DFT results

According to r2SCAN meta-GGA, the Sc–Zn complex ($\mathrm{Sc_{Ga}}$–$\mathrm{Zn_{Ga}}$) in gallium nitride (GaN) (charge state -1) has a q$_{Bader}$(Ga) averaged over 2 atoms 3.5 Å from the defect center of 1.61 e, a Bader atomic charge at a single Ga site (distance to defect centre: 4.0 Å) of 1.62 e, a q$_{Bader}$(Ga) averaged over 2 atoms 4.2 Å from the defect center of 1.61 e and a q$_{Bader}$(Ga) averaged over 2 atoms 4.6 Å from the defect center of 1.61 e.

According to r2SCAN (VASP), Ga substituting for Al at an intrinsic stacking fault (ISF) on (111) in cubic aluminum nitride (AlN) (F$\bar{4}$3m) (charge state 0) has a Bader charge on Ga at the site closest to the fault plane of 1.6 e, a minimum Ga–N separation for the site nearest the fault plane of 1.936 angstrom, a Ga off-site displacement (site nearest the fault plane) of 0.01 angstrom, a Q$_{Bader}$(Ga), far from the fault of 1.6 e, a minimum Ga–N distance far from the fault plane of 1.946 angstrom and a distance of the Ga atom from its ideal site in the bulk-like region far from the fault of 0.00 angstrom.

At the r2SCAN on r2SCAN+rVV10 geometries level, a surface Ga atom (bonded to 3 O, and to Cl of the adsorbate; level with the adsorbate-free surface's top heavy atom; one of 2 alike) beside intact adsorbed HfCl4 on beta-Ga$_{2}$O$_{3}$ (010) (clean surface) (θ = 0.73 nm⁻²) (remark: the surface is metastable, as it has a lower form; at best metastable, as a reacted form is lower; a bond of the surface opens) shows a ground-state QTAIM charge of Ga of 1.84 e, a final-state Bader charge of Ga, including the core-hole charge of 2.18 e and a max–min spread in initial-state Ga 2p3/2 chemical shifts among like atoms of 0.06 eV.

At the r2SCAN meta-GGA level, an added Ga atom in HfN (Fm-3m) (having taken the site of one N, which it pushed off) shows a QTAIM atomic charge q(Ga) of -1.02 e, a local magnetic moment on Ga of 0 μB, an Ω$_{rel}$ of 24.2 Å3 and a minimum Ga-N distance of 1.84 angstrom.